With r²SCAN, we obtain for NbCoRuZn (F4̄3m, #216) (remark: The state that began with all its spins parallel has moments of quite other sizes, and lies 22 meV per spin above this order in r2SCAN, which is far less than in the model. So its spins don't follow the model, and none of these values can be relied on) a mean spins by Hirshfeld partitioning (Co) of 0.95 μB.
With r²SCAN, we obtain for La₄FeAg (C2/c, #15) a mean spins by Hirshfeld partitioning (Fe) of 2.06 μB.
With r²SCAN, we obtain for Y₂CoCu (Amm2, #38) a mean spins by Hirshfeld partitioning (Co) of 1.25 μB.
Calculations on VCoRhCu (F-43m) with r²SCAN yield a mean spins by Hirshfeld partitioning (Co) of 1.40 μB.